Computed values

When trigonal SrInBi in P3m1, No. 156 is calculated with r²SCAN+rVV10, the electron effective mass is 0.26 m_0.
When Rb2YbMgSb2 in P-4m2 is calculated with r²SCAN+rVV10, the electron effective mass is 0.35 m_0.